First-principles data

RPBE//r²SCAN+rVV10 run on rutile-structured SnO2(110) after surface fluorination to 9.3 F/nm², reaction Sn(TMEDA)* + 4 F* → Sn vacancy + SnF4(TMEDA)(g) (TMEDA = tetramethylethylenediamine) at a top Sn atom (originally bonded to 5 O and 1 F), periodic surface cell, 1.29 nm² in area (remark: not checked against measurements; a state may be metastable; its electronic state is in doubt; sensitive to the slab's thickness) finished: desorption energy of the etch product = -0.38 eV
LAK on r²SCAN geometries run on a-In–Ga–Zn–O with cation ratio In:Ga:Zn = 1:2:1, O atom (bonded to 1 In, 2 Ga and 1 Zn; 3.40 Å from the defect) at an O vacancy holding one H (charge -1; as H on metal; the missing O was bonded to 1 In and 2 Zn; nearest metals Zn at 1.7 Å, Zn at 1.9 Å, In at 2.3 Å, Ga at 3.3 Å and Ga at 3.7 Å) (remark: such values missed their lab check; a learned potential made the glass; metals trap two of the electrons, and in HSE06 such forms are almost never as stable as charge +1) finished: quadrupole coupling C_Q of ¹⁷O = -2.23 MHz
r2SCAN run on polar orthorhombic hafnia (Pca21), pair made of a Sr dopant on a Hf site and a N dopant on an O site (Sr_Hf–N_O), lowest-energy configuration for each charge state (remark: not checked against measurements) finished: relaxation volume (charge +1, Fermi level at the valence band top) = 18.5 Å³, relaxation volume (charge +1, Fermi level at the conduction band bottom) = 20.2 Å³, slope of the formation energy with tensile biaxial strain in the (001) plane (charge +1, Fermi level at the valence band top) = -393 meV/%, slope of the formation energy with tensile strain under uniaxial stress along [100] (charge +1, Fermi level at the valence band top) = -54 meV/%
LAK on r²SCAN geometries run on a-In–Ga–Zn–O with cation ratio In:Ga:Zn = 5:1:3, O atom (bonded to 2 In, 1 Ga and 1 Zn at 1.89 to 2.22 Å), non-defective cell, melt-quench realization 6 (remark: such values missed their lab check; a learned potential made the glass) finished: quadrupole coupling C_Q of ¹⁷O = 3.45 MHz